Simulation summary

Task: estimate the HSE06 result for PtAl2Br4Cl4 (space group C2/m).
Answer: computed direct band gap 3.30 eV, computed Eg^SOC 3.13 eV and computed minimum direct band gap with spin-orbit coupling 3.16 eV

As measured, CoSbS (Pbca) has a band gap of 0.69 eV (undoped, from high-temperature resistivity, Arrhenius fit of resistivity) and a band gap of 0.69 eV (thermal gap from high-temperature resistivity, Arrhenius fit of resistivity).
Task: estimate the HSE06 result for paracostibite cobalt antimony sulfide.
Answer: computed direct band gap 1.34 eV, computed Eg^SOC 1.32 eV and computed minimum direct band gap with spin-orbit coupling 1.34 eV

Task: estimate the HSE06 result for orthorhombic Ba5In2P6 (space group Pbam).
Answer: computed direct band gap 0.71 eV and computed Eg^SOC 0.71 eV

Q: What does HSE06 give for tetragonal ordered SrZr0.5Ti0.5O3 (space group I4/m)?
A: The computed direct band gap is 4.24 eV and the computed Eg^SOC is 4.19 eV.

Q: What does r²SCAN+rVV10 give for cubic Fr2AuSbCl6 (space group Fm-3m)?
A: The computed direct band gap is 1.66 eV, the computed Eg^SOC is 0.27 eV and the computed minimum direct band gap with spin-orbit coupling is 1.55 eV.

Q: What does HSE06 give for Al2SeO6 (space group Pnnm)?
A: The computed direct band gap is 4.82 eV and the computed Eg^SOC is 4.82 eV.

Q: What does HSE06 give for monoclinic C8H5NiS3Se2 (space group P2_1)?
A: The computed direct band gap is 1.45 eV.

Q: What does HSE06 give for monoclinic K2Li2NpSe4 (space group C2/m)?
A: The computed direct band gap is 2.33 eV.

Task: estimate the HSE06 result for monoclinic Li4TiMoO6 (space group C2).
Answer: computed direct band gap 1.76 eV

Task: estimate the HSE06 result for monoclinic Tl3USn2Se6 (space group C2/m).
Answer: computed direct band gap 1.44 eV

Task: estimate the HSE06 result for Li2AgSbBr6 (space group R3).
Answer: computed direct band gap 3.52 eV, computed Eg^SOC 3.10 eV and computed minimum direct band gap with spin-orbit coupling 3.31 eV

Task: estimate the r²SCAN+rVV10 result for monoclinic ordered TlIn0.5Ga0.5I2 (space group P2/m).
Answer: computed direct band gap 1.47 eV and computed Eg^SOC 1.26 eV

Task: estimate the HSE06 result for monoclinic V3O3(PO4)2 (space group P2_1/c).
Answer: computed direct band gap 2.38 eV

Q: What does HSE06 give for rhombohedral Na3EuF6 (space group R-3)?
A: The computed direct band gap is 5.23 eV.

Task: estimate the HSE06 result for tetragonal Fr5CuO2Se (space group P4/mmm).
Answer: computed direct band gap 1.55 eV, computed Eg^SOC 1.53 eV and computed minimum direct band gap with spin-orbit coupling 1.56 eV

Task: estimate the HSE06 result for orthorhombic K2NaI3 (space group Immm).
Answer: computed direct band gap 4.80 eV, computed Eg^SOC 4.46 eV and computed minimum direct band gap with spin-orbit coupling 4.46 eV

Q: What does HSE06 give for monoclinic Rb(NH3)2I (space group C2/c)?
A: The computed direct band gap is 4.77 eV, the computed Eg^SOC is 4.52 eV and the computed minimum direct band gap with spin-orbit coupling is 4.52 eV.

Task: estimate the HSE06 result for monoclinic SrZrGe2O7 (space group C2).
Answer: computed direct band gap 5.81 eV and computed Eg^SOC 5.81 eV

Q: What does HSE06 give for tetragonal NaSr2DyF8 (space group I-4m2) (remark: 4f levels left out)?
A: The computed direct band gap is 8.98 eV.

Task: estimate the r²SCAN result for tetragonal Na2CoH5 (space group P4/mmm).
Answer: computed direct band gap 1.14 eV

Q: What does r²SCAN+U give for monoclinic NaLi2Fe(CO3)(PO4) (space group P2_1)?
A: The computed direct band gap is 3.50 eV.

Task: estimate the HSE06 result for perovskite GdVO3.
Answer: computed direct band gap 2.35 eV

Task: estimate the r²SCAN+U result for tetragonal Sr4MnSnO8 (space group P4/mmm).
Answer: computed direct band gap 0.82 eV and computed Eg^SOC 0.82 eV

Q: What does HSE06 give for orthorhombic Ca2PdF6 (space group Cmce)?
A: The computed direct band gap is 3.83 eV and the computed Eg^SOC is 3.74 eV.

Q: What does HSE06 give for monoclinic Cs2HfCl4F2 (space group C2/m)?
A: The computed direct band gap is 5.71 eV, the computed Eg^SOC is 5.70 eV and the computed minimum direct band gap with spin-orbit coupling is 5.70 eV.

Task: estimate the HSE06 result for C9H7BrN2O4 (space group P21).
Answer: computed direct band gap 3.16 eV and computed Eg^SOC 3.14 eV

Task: estimate the HSE06 result for trigonal Tl2FePd3S6 (space group P-3m1).
Answer: computed direct band gap 0.97 eV and computed Eg^SOC 0.88 eV

Task: estimate the HSE06 result for cubic Rb2TlCuF6 (space group Fm-3m).
Answer: computed direct band gap 0.91 eV

Q: What does r²SCAN give for tetragonal CaMnGe (space group P4/nmm)?
A: The computed direct band gap is 0.28 eV.

Q: What does HSE06 give for K4(H6TeO6)(P4O12)·2H2O (space group C2/c)?
A: The computed direct band gap is 6.00 eV, the computed Eg^SOC is 5.95 eV and the computed minimum direct band gap with spin-orbit coupling is 6.01 eV.

Q: What does HSE06 give for NaNbOCl4 (space group C2)?
A: The computed direct band gap is 3.62 eV and the computed Eg^SOC is 3.53 eV.

Q: What does HSE06 give for monoclinic KCuFe(PO4)2 (space group P2_1/c)?
A: The computed direct band gap is 3.85 eV.